Task: estimate the GAM result for W substituting for V in a sheet of VPtSe4 (1 in 6) (remark: doubtful).
Answer: E_vac − EF 4.6 eV